Calculated properties

Compound  Space group  Theory  Result
Cm2Zr2O7  Fd-3m  DFT-r2SCAN  total magnetic moment 0.00 μB per formula unit
UTe2I2  #12  r2SCAN+rVV10  electron effective mass 8.30 mₑ
Ti4PdBi  #12  DFT-r2SCAN  electronic DOS at the Fermi energy 0.87 per eV per atom
Sr2CaMg  P4mm  DFT-r2SCAN  C11 27.4 GPa; C12 8.5 GPa; C13 14.0 GPa; C33 22.5 GPa; C44 12.8 GPa; C66 12.5 GPa